[the study of a defect (r2SCAN, against HSE06's band edges)] Mg2C (space group No. 225), As interstitial: E_f(defect) at E_F = (E_V + E_C)/2 for the most favorable chemical potentials = 5.61 eV, formation energy of the interstitial with the Fermi level at midgap, referenced to the pure element = 3.63 eV
[the study of a defect (r2SCAN, against HSE06's band edges)] Ca2Ge7O16 (space group No. 117), Sn interstitial: E_f(defect) at E_F = (E_V + E_C)/2 for the most favorable chemical potentials = -0.17 eV, formation energy of the interstitial with the Fermi level at midgap, referenced to the pure element = -0.32 eV
[the study of a defect (r2SCAN, against HSE06's band edges)] Bi12SnO20 (space group I23), interstitial Fe: E_f(defect) at E_F = (E_V + E_C)/2 for the most favorable chemical potentials = 1.36 eV, formation energy of the interstitial with the Fermi level at midgap, referenced to the pure element = 0.35 eV
[the study of a defect (r2SCAN, against HSE06's band edges)] 14H-SiC (space group No. 156), He interstitial: E_f(defect) at E_F = (E_V + E_C)/2 for the most favorable chemical potentials = 2.50 eV, formation energy of the interstitial with the Fermi level at midgap, referenced to the pure element = 2.50 eV